{"formula": "ZrRh2Cu", "sg": "P4/mmm", "xc": "SOGGA", "density of states within about 0.4 eV of the Fermi level [states/eV per atom]": 0.849}
{"formula": "ZrPdSb", "sg": "Pnma", "xc": "LDA", "density of states within about 0.4 eV of the Fermi level [states/eV per atom]": 0.520}
{"formula": "CaSc4Zn5(101)", "sg": "P4/mmm", "case": "thickness t = 9.9 Å", "xc": "HSE06", "work function [eV]": 3.46}
{"formula": "TaCrFe2Ir12", "sg": "Pmm2", "xc": "PET-OMat-S (machine-learned potential)", "remark": "not the ground state", "volume [Å³ per atom]": 14.3}
{"formula": "Ti2Mo2AlC3", "sg": "P3m1", "xc": "r2SCAN-L", "density of states within about 0.4 eV of the Fermi level [states/eV per atom]": 0.421}
{"formula": "ordered TaW0.5Mo0.5(110)", "sg": "P4mm", "case": "thickness t = 9.0 Å", "xc": "r2SCAN", "surface energy [J/m²]": 2.96}
{"formula": "CdAt2", "sg": "P-3m1", "xc": "rev-vdW-DF2", "hole mass (harmonic mean over directions) [m_e]": 0.542, "shear modulus (Hill average) [GPa]": 7.86, "Young's modulus (Hill average) [GPa]": 20.51, "elastic constant C11 [GPa]": 37.90, "elastic constant C12 [GPa]": 15.01}
{"formula": "Ni7Cu3", "sg": "C2/m", "case": "(100) surface, 12.3 Å film", "xc": "HSEsol", "net magnetic moment [μB per atom]": 0.56}
{"formula": "P", "sg": "P-3m1", "xc": "HSEsol", "calculated band gap [eV]": 0.00, "lab value": "P (black phosphorus): band gap = 0.3 eV (multilayer)"}
{"formula": "In2Ga3PSb4", "sg": "R3m", "xc": "PET-OMat-S (machine-learned potential)", "bulk modulus [GPa]": 42}
{"formula": "Ca2ZrPbO6", "sg": "R3", "xc": "HSE06", "calculated widest gap near the Fermi level [eV]": 4.130, "calculated gap between filled and empty levels [eV]": 4.130}
{"formula": "UOs2", "sg": "P63/mmc", "case": "(10-10) surface, 14.0 Å film", "xc": "MACE-MPA-0 (machine-learned potential)", "surface energy [J/m²]": 2.27}
{"formula": "Cd2HgS2Se", "sg": "Imm2", "case": "arsenic atom occupying a selenium lattice site, site fraction 1/5", "xc": "DD-r2SCANH", "net spin moment of the cell [μB]": 1, "largest spin moment on one atom [μB]": 0.231}
{"formula": "LaYAg2(110)", "sg": "Fm-3m", "case": "thickness t = 5.2 Å", "xc": "r2SCAN+SOC", "remark": "doubtful: it includes the strain energy of another functional's geometry", "surface energy [J/m²]": 0.91}
{"formula": "Cu2SiTe4", "sg": "P-42m", "case": "silver atom occupying a copper lattice site, site fraction 1/8", "xc": "PBEsol", "density of states within about 0.4 eV of the Fermi level [states/eV per atom]": 0.626}
{"formula": "ZrS3", "sg": "P2_1/m", "case": "germanium atom occupying a sulfur lattice site (site 2 of 3), site fraction 1/24", "xc": "rev-vdW-DF2", "remark": "doubtful", "substitution energy [eV]": 1.91}